{"formula": "Ti on Hf's site in a stack of monoclinic HfO2(001) between TiN(111) electrodes", "case": "2.8 Å from the electrode's outer plane at interface 1, at a site bonded to 6 O, 6.3×10¹³ per cm²", "xc": "LAK", "remark": "one site in one model", "defect-induced gain in Bader electrons of the electrode": -0.11, "atoms-in-molecules (AIM) net charge on the titanium atom [e]": 1.94}